DFT results

We ran r2SCAN+D3(BJ) on trigonal ordered AlSe0.75S0.25 [P3m1] (under biaxial strain of +2.4% in the (0001) plane, other dimensions fixed) and found that its mean nearest-neighbour distance is 2.435 Å, its shortest Al–neighbor distance in the first coordination shell is 2.374 Å and its largest Al–ligand distance in the first coordination shell is 2.574 Å.